Computed values

At the r2SCAN level, a neutral Mo-on-W antisite (next to 3 As and 4 P) in monoclinic W2Mo2P5As3 (Cm) (supercell size: 36 atoms, reference: pure elements) shows a defect formation energy of -0.56 eV.

At the r2SCAN level, the neutral O self-interstitial in trigonal SrMnTeO6 (P312) (supercell size: 27 atoms, reference: pure elements) shows a defect formation energy of 1.81 eV.

At the LDA level, tetragonal Ti2Ni2Ga (P4/mbm) shows a density of states within about 0.2 eV of the Fermi energy of 0.636 states/eV per atom.

At the HSE06+D3 level, a sheet of InSe3 (P1) (1 layer) (remark: doubtful) shows an electron affinity of 3.83 eV.

At the PBEsol level, orthorhombic Cd5ZnS4Te2 (Pmm2) shows a hole effective mass (harmonic mean over directions) of 0.183 m₀.

At the LDA level, rhombohedral Mn2Pd4SnSb (R-3m) shows a density of states within about 0.4 eV of the Fermi energy of 0.496 states/eV per atom, a spin polarisation of the electronic states near the Fermi level of -14.72 % and a largest single-site spin moment (m_max) of 4.064 μB.

According to DD-RSH-CAM, the neutral Rb self-interstitial in triclinic Rb4CuSi2O7 (P-1) (calculated in a cell of 28 atoms) (remark: doubtful) has a theoretical maximum bandgap in the neighbourhood of the Fermi energy of 5.449 eV.

According to MS2, a neutral Mg-on-Pb antisite (next to 3 S and 3 Se) in monoclinic Mg2Pb3S4Se (C2/m) (supercell size: 30 atoms, reference: pure elements) (remark: doubtful: it includes the strain energy of another functional's geometry) has a defect formation energy of -1.63 eV.

At the r2SCAN level, a neutral Pd-on-Ge antisite (4-fold site) in La2Pd4InGe3 (P-4m2) (30-atom cell) shows a mean radial displacement of the defect's first coordination shell (positive outward) of 0.185 Å and a maximum atomic displacement in the host lattice of 0.236 Å.

According to r2SCAN, rhombohedral CuAg3In4Te8 (R3m) has a volume per atom of 33.1 A^3/atom.

According to vdW-DF3-opt2, orthorhombic TaMo4N5 (Amm2) has a density of states within about 0.4 eV of the Fermi energy of 0.504 states/eV per atom.

According to HSE06, orthorhombic NbMo3C4 (Fmm2) has a theoretical band gap of 0.00 eV.